C8H10 (P21/c), at a pressure of 4 GPa
functional: HSE06+D3
calculated bandgap: 4.9 eV

Cr3PtAu4 (P2/m), +1.2% strain applied along the [100] axis
functional: HSE06
calculated bandgap: 0.0 eV

CsLi2I3 (P-4m2)
functional: r2SCAN
calculated bandgap: 4.7 eV

Ba5YC6 (C2/m)
functional: SCAN+rVV10
calculated bandgap: 0.0 eV

Nb2MnFeIr2Al2 (P-4m2), +1.5% (001) biaxial strain
functional: HISS
remark: doubtful: the cells may be in different spin or electronic states, so their differences needn't come from the stated change
calculated bandgap: 0.0 eV

BeMn2Se2Te (P3m1)
functional: SCAN0
remark: not the ground state
calculated bandgap: 3.0 eV

BeNi2Si (P4/mmm)
functional: PBEsol+DMFT
calculated bandgap: 0.0 eV

Si5C2Ge3 (R3m)
functional: HSE06
calculated bandgap: 0.0 eV